Calculated properties

1. CuAl2 in I4/mcm, freestanding [100]-oriented nanowire, 1.35 nm in diameter,, longitudinal transport at 300 K, one 60-atom Al40Cu20 unit per period: r2SCAN (remark: not checked against measurements; partly reconstructed from the ideal cut) conductivity ratio σ/σ_bulk assuming equal, constant relaxation times 0.180